## LiGaSSe (I212121), -2% biaxial strain in the (010) plane
r2SCAN meta-GGA results
min. optical phonon freq. at Γ (imag. as negative): 90.59 cm-1

## In3BN3P (P3m1)
PET-OMat-S (machine-learned potential) results
min. optical phonon freq. at Γ (imag. as negative): 59.78 cm-1

## FrLiCuPo2 (I-4m2)
GGA-PBEsol results
min. optical phonon freq. at Γ (imag. as negative): 45.94 cm-1

## Sr2PtAl (R3m), +2% uniaxial strain along [11-20], other dimensions held
GGA-PBEsol results
min. optical phonon freq. at Γ (imag. as negative): 70.04 cm-1

## Ga4Al3As3Sb4 (R3m)
r2SCAN meta-GGA results
min. optical phonon freq. at Γ (imag. as negative): 31.10 cm-1

## CsAuF6 (R-3m), +1% biaxial strain in the (0001) plane, other dimensions held
r2SCAN meta-GGA results
min. optical phonon freq. at Γ (imag. as negative): -35.76 cm-1

## MnAlSi (I4/mmm)
GGA-PBEsol results
min. optical phonon freq. at Γ (imag. as negative): 126.0 cm-1

## AuAsO4 (I-4)
GGA-PBEsol results
min. optical phonon freq. at Γ (imag. as negative): 168.0 cm-1

## TaRuNiAl (P4mm)
GGA-PBEsol results
min. optical phonon freq. at Γ (imag. as negative): 134.0 cm-1

## WPt2In (P4/mmm)
HSE12s+SOC results
min. optical phonon freq. at Γ (imag. as negative): 78.38 cm-1

## BaLaPd2Ga2 (P-3m1)
HSE06 hybrid DFT results
min. optical phonon freq. at Γ (imag. as negative): 51.70 cm-1

## W2AuPd3 (Pmm2)
PET-MAD-S 1.6 (machine-learned potential) results
min. optical phonon freq. at Γ (imag. as negative): 62.02 cm-1